Within DFT (r2SCAN), a neutral B interstitial in YPd2Sb (space group P63/mmc) (32-atom cell) is found to have an electronic density of states near the Fermi level (within about 0.4 eV) of 0.475 states/eV per atom. The point defect W$_{Zr}$ in ScZr$_{3}$O (space group R-3m) (1-in-21 replacement) was studied in DFT (r2SCAN), where its electronic density of states near the Fermi level (within about 0.4 eV) equals 0.924 states/eV per atom. NiS$_{6}$F$_{2}$ (space group C2/m) was studied in rVV10 (remark: not the ground state), where its lowest q = 0 optical phonon frequency ν$_{opt}$ (minus sign if imaginary) equals 33.68 cm-1. The (11-20) surface of Na2CdSTe (space group P3m1) (6.8 Å film) was studied in hybrid DFT (HSE06), where its specific surface energy equals 0.36 J/m². The point defect Ba$_{La}$ in Ca$_{2}$LaAl$_{9}$ (space group R-3m) (1-in-4 replacement) was studied in hybrid DFT (HSE06), where its substitutional energy equals 1.13 eV. The point defect Ta$_{Pd}$ in fcc Pd (6.25% Ta substitution) was studied in HSEsol, where its electronic density of states near the Fermi level (within about 0.4 eV) equals 0.864 states/eV per atom. The point defect C$_{i}^{×}$ in CrPt$_{6}$In (space group P4/mmm) (cell size N$_{atoms}$ = 32) was studied in DFT (PBEsol), where its maximum host-atom displacement Δr$_{max}$ equals 0.161 Å. MgTiTa$_{2}$O$_{8}$ (space group C2) was studied in DFT (LDA), where its theoretical maximum gap around the Fermi energy equals 2.894 eV and its theoretical gap between the highest occupied and lowest unoccupied levels equals 2.894 eV.